{"compound": "tetragonal Zr3Au2Ga", "space_group": "P4/mmm", "method": "PET-OMat-S (machine-learned potential)", "formation energy [eV per atom]": -0.54}
{"compound": "rhombohedral AuGaSSe", "space_group": "R3m", "method": "optB88-vdW", "remark": "doubtful: it includes the strain energy of another functional's geometry", "formation energy [eV per atom]": -0.13}
{"compound": "trigonal WRuN2", "space_group": "P3m1", "method": "DFT (PBEsol)", "formation energy [eV per atom]": 0.06}
{"compound": "NbCuZn2", "space_group": "P4/mmm", "method": "PET-OMAD-S (machine-learned potential)", "formation energy [eV per atom]": -0.10}
{"compound": "trigonal BaZnAsH", "space_group": "P3m1", "method": "MACE-MPA-0+D3(BJ) (machine-learned potential)", "formation energy [eV per atom]": -0.76}
{"compound": "tetragonal ordered PdGe0.4Si0.6", "space_group": "P4/mmm", "method": "PET-OMAD-S (machine-learned potential)", "formation energy [eV per atom]": -0.37}
{"compound": "MgTa2C", "space_group": "R3m", "method": "optB86b-vdW", "remark": "doubtful: it includes the strain energy of another functional's geometry", "formation energy [eV per atom]": -0.31}
{"compound": "LaYRu4", "space_group": "F-43m", "method": "vdW-DF-cx", "remark": "doubtful: it includes the strain energy of another functional's geometry", "formation energy [eV per atom]": -0.17}
{"compound": "trigonal CdHg2Zn3Te6", "space_group": "P3m1", "method": "DFT (PBEsol)", "formation energy [eV per atom]": -0.29}
{"compound": "orthorhombic Zr2Fe2Al", "space_group": "Immm", "method": "DFT-LDA", "remark": "doubtful: it includes the strain energy of another functional's geometry", "formation energy [eV per atom]": -0.41}
{"compound": "tetragonal Ta3Ga", "space_group": "P4/mmm", "method": "DFT (r2SCAN)", "formation energy [eV per atom]": -0.18}
{"compound": "orthorhombic TiPtCu2", "space_group": "Cmcm", "method": "SOGGA11", "formation energy [eV per atom]": -0.43}
{"compound": "monoclinic Sc2In2AlN5", "space_group": "C2/m", "method": "GAM", "remark": "doubtful: it includes the strain energy of another functional's geometry", "formation energy [eV per atom]": -0.21}
{"compound": "Mn2AlSi", "space_group": "I4mm", "method": "DFT (PBEsol)", "formation energy [eV per atom]": -0.32}
{"compound": "trigonal BaCdCu2P2", "space_group": "P-3m1", "method": "hybrid DFT (HSE06)", "formation energy [eV per atom]": -0.49}
{"compound": "rhombohedral NaBiSSe", "space_group": "R3m", "method": "DFT (PBEsol)", "formation energy [eV per atom]": -0.75}
{"compound": "TaFeIr2", "space_group": "I-4m2", "method": "MACE-MPA-0 (machine-learned potential)", "remark": "not the ground state", "formation energy [eV per atom]": -0.38}
{"compound": "orthorhombic KGaH2", "space_group": "Cmcm", "method": "LAK", "remark": "doubtful: it includes the strain energy of another functional's geometry", "formation energy [eV per atom]": -0.35}
{"compound": "rhombohedral WMoSi3C5", "space_group": "R3m", "method": "DFT (PBEsol)", "formation energy [eV per atom]": 0.20}
{"compound": "cubic Ti3Bi", "space_group": "Pm-3n", "method": "DFT-LDA", "formation energy [eV per atom]": -0.20}
{"compound": "cubic LiGaC", "space_group": "F-43m", "method": "RPA@r²SCAN", "formation energy [eV per atom]": 0.01}
{"compound": "orthorhombic In3Ga2PAs4", "space_group": "Imm2", "method": "hybrid DFT (HSE06)", "formation energy [eV per atom]": -0.38}
{"compound": "monoclinic TiSi3Ge4", "space_group": "Pm", "method": "DFT (PBEsol)", "formation energy [eV per atom]": 0.09}
{"compound": "monoclinic Cs3La3Te5S", "space_group": "Cm", "method": "vdW-DF", "remark": "doubtful: it includes the strain energy of another functional's geometry", "formation energy [eV per atom]": -1.73}